Computed values

Co₂Fe₄NiPt [Amm2], uniaxial strain ε = -3.6% along [100] | DFT (PBE) | calculated band gap 0.00 eV